Simulation summary

| formula | symmetry | method | remark | result |
|---|---|---|---|---|
| VBeCsS3 | P2_1/m, monoclinic | r²SCAN | the magnetic order is undecided | maximum magnetic moment on an individual atom 1.72 μB; saturation magnetization 0.17 T; min(E_non-FM) − E_FM 0.0 meV per magnetic atom |
| RuTiTeO7 | C222_1, orthorhombic | r2SCAN+rVV10 | - | maximum magnetic moment on an individual atom 0.98 μB; saturation magnetization 0.00 T; min(E_non-FM) − E_FM -192.4 meV per magnetic atom |
| TaYbSr2O6 | P2_1/c, monoclinic | r²SCAN | the magnetic order is undecided | maximum magnetic moment on an individual atom 0.94 μB; saturation magnetization 0.00 T |
| CmSeI | Pmmn, orthorhombic | r2SCAN+rVV10 | - | maximum magnetic moment on an individual atom 6.74 μB; saturation magnetization 0.00 T; min(E_non-FM) − E_FM -11 meV per magnetic atom |
| ScFeNiZnO5 | P3m1, trigonal | r2SCAN+U | - | maximum magnetic moment on an individual atom 3.75 μB; saturation magnetization 0.00 T; min(E_non-FM) − E_FM -121 meV per magnetic atom |
| Pd2CoF6 | P4_2/mnm, tetragonal | r2SCAN+U | - | maximum magnetic moment on an individual atom 2.61 μB; saturation magnetization 0.00 T; min(E_non-FM) − E_FM -56 meV per magnetic atom |
| FeLa2Te4 | P2_1, monoclinic | r2SCAN+rVV10 | - | maximum magnetic moment on an individual atom 3.27 μB; saturation magnetization 0.00 T; min(E_non-FM) − E_FM -19 meV per magnetic atom |
| full-Heusler AlTiMn2 | - | r²SCAN | - | maximum magnetic moment on an individual atom 2.39 μB; saturation magnetization 0.71 T; magnitude of the spin polarisation of the Fermi-level density of states 18 % |